Simulation summary

| formula | symmetry | method | high-frequency dielectric constant ε_∞ | frequency of the lowest Γ-point optical mode [cm-1] | highest phonon frequency at Γ with the non-analytical term correction [cm-1] |
|---|---|---|---|---|---|
| Ti₇Ta₄O₂₄ | Pmmm, #47 | r2SCANh | 5.78 | -182 | 954 |